First-principles data

Formula & Symmetry & Case & experiment & Functional & Remark & Result \\
\hline
rock-salt RbBr & Fm-3m & at 3 GPa & - & PBE+SOC & - & hole mass (harmonic mean over directions) 1.144 m_e \\
orthorhombic Al$_{4}$PAs$_{2}$Sb & Pmm2, No. 25 & +2% (001) biaxial strain & - & LDA & doubtful & hole mass (harmonic mean over directions) 0.388 m_e \\
rhombohedral Zn$_{2}$HfGeO$_{6}$ & R3, No. 146 & - & - & PBE & - & hole mass (harmonic mean over directions) 3.415 m_e \\
Li12Ga4SO11 & Amm2 & - & - & PBE+U & doubtful & hole mass (harmonic mean over directions) 1.931 m_e \\
monoclinic GaAlS$_{3}$ & Cm, No. 8 & - & - & PBEsol & doubtful & hole mass (harmonic mean over directions) 1.064 m_e \\
monoclinic ScInN$_{2}$ & C2/m, No. 12 & +1.6% (001) biaxial strain & - & PBEsol & - & hole mass (harmonic mean over directions) 0.544 m_e; energy relative to the unstrained cell 7.246 meV/atom; mean in-plane stress, positive in tension 6.143 GPa \\
monoclinic Ge$_{8}$SSe$_{3}$Te$_{4}$ & Pm, No. 6 & +2.4% strain applied along the [010] axis & - & rev-vdW-DF2 & - & hole mass (harmonic mean over directions) 0.312 m_e; energy relative to the unstrained cell 2.022 meV/atom; uniaxial stress, positive in tension 1.146 GPa \\
tetragonal AlNbO$_{4}$ & P$\bar{4}$m2, No. 115 & - & - & PBE & doubtful & hole mass (harmonic mean over directions) 1.054 m_e \\
orthorhombic HgBe$_{3}$S$_{2}$Se$_{2}$ & Pmm2, No. 25 & -1% (010) biaxial strain & - & r²SCAN & doubtful & hole mass (harmonic mean over directions) 0.676 m_e \\
WMoS2Se2 & P-6m2 & - & - & LDA (VWN) & - & hole mass (harmonic mean over directions) 0.763 m_e \\
cubic SrTiO$_{3}$ & Pm$\bar{3}$m, No. 221 & +2% strain applied along the [110] axis & - & PW91 & - & hole mass (harmonic mean over directions) 1.211 m_e; energy relative to the unstrained cell 3.831 meV/atom; uniaxial stress, positive in tension 5.209 GPa \\
zincblende AlN & - & - & - & LDA & doubtful & hole mass (harmonic mean over directions) 0.664 m_e \\
CsKAgScCl6 & P4/nmm & - & - & PBEsol & - & hole mass (harmonic mean over directions) 0.837 m_e \\
trigonal W$_{2}$MoO$_{9}$ & P$\bar{3}$m1, No. 164 & -1.6% strain applied along the [0001] axis & - & PBEsol & doubtful: the gap is so narrow that the bands may be inverted & hole mass (harmonic mean over directions) 1.675 m_e \\
Sc3AlN4 & P21/m & - & - & mBJ & - & hole mass (harmonic mean over directions) 0.480 m_e \\
Sr3ZrSn2O9 & Cmmm & - & - & PBEsol & doubtful & hole mass (harmonic mean over directions) 1.118 m_e \\
tetragonal CsRbPb$_{2}$I$_{6}$ & P4/mmm, No. 123 & - & - & PBE & - & hole mass (harmonic mean over directions) 0.150 m_e \\
3R-GaSe & - & +1% (0001) biaxial strain & GaSe (phase not stated): hole mass 0.5 m_e (density-of-states, approximate value, p-type, Hall constant) & optB88-vdW & doubtful: the gap is so narrow that the bands may be inverted & hole mass (harmonic mean over directions) 0.109 m_e \\
trigonal ZnIn$_{6}$SiN$_{8}$ & P3m1, No. 156 & - & - & mBJ & - & hole mass (harmonic mean over directions) 0.405 m_e \\
Pb2ZrGeN4 & Cm & -3% biaxial strain in the (100) plane & - & GLLB-SC & - & hole mass (harmonic mean over directions) 0.769 m_e \\
orthorhombic Pb$_{2}$ZrSnO$_{6}$ & Pmm2, No. 25 & +0.5% (001) biaxial strain & - & optB88-vdW & doubtful & hole mass (harmonic mean over directions) 0.712 m_e \\
monoclinic Ag$_{2}$PbHfS$_{4}$ & C2/m, No. 12 & - & - & PBEsol & - & hole mass (harmonic mean over directions) 0.225 m_e \\
Zr3N4 & Fd-3m & - & - & PBE & - & hole mass (harmonic mean over directions) 0.643 m_e \\
ScGaGeSiO7 & P1 & -3% biaxial strain in the (001) plane, other dimensions held & - & PBEsol & - & hole mass (harmonic mean over directions) 1.607 m_e; energy relative to the unstrained cell 22.13 meV/atom; mean in-plane stress, positive in tension -10.89 GPa \\
monoclinic GeSi$_{3}$O$_{8}$ & C2/m, No. 12 & +1% strain applied along the [001] axis & - & PBE & - & hole mass (harmonic mean over directions) 1.305 m_e \\
ScAlO3 & I4/mcm & - & - & LDA & doubtful & hole mass (harmonic mean over directions) 1.108 m_e \\
BaSrTi2O6 & Pm & +1.2% biaxial strain in the (001) plane & - & PBE & doubtful & hole mass (harmonic mean over directions) 1.248 m_e \\
orthorhombic SnSi$_{3}$O$_{8}$ & Immm, No. 71 & - & - & PBEsol & - & hole mass (harmonic mean over directions) 1.314 m_e; shear modulus (Hill average) 149.6 GPa; Young's modulus (Hill average) 375.7 GPa; Poisson's ratio (Hill average) 0.256; longitudinal speed of sound in a polycrystal 9.432 km/s \\
Sb2SSeI2 & Pmn21 & -2% biaxial strain in the (001) plane & - & PBE+D3(BJ) & - & hole mass (harmonic mean over directions) 1.020 m_e; energy relative to the unstrained cell 3.631 meV/atom; mean in-plane stress, positive in tension -0.977 GPa \\
trigonal LuAl$_{3}$N$_{4}$ & P3m1, No. 156 & - & - & r²SCAN & - & hole mass (harmonic mean over directions) 1.001 m_e \\
trigonal MgZn$_{2}$Se$_{3}$ & P3m1, No. 156 & - & - & LDA & - & hole mass (harmonic mean over directions) 0.354 m_e; shear modulus (Hill average) 18.37 GPa; Young's modulus (Hill average) 50.53 GPa; elastic constant C11 93.33 GPa; elastic constant C12 57.12 GPa \\
monoclinic Sn$_{2}$CO$_{6}$ & C2, No. 5 & - & - & PBE+rVV10L & doubtful: it relaxed to a cell whose proportions differ from the given one's by over 8% & hole mass (harmonic mean over directions) 3.972 m_e \\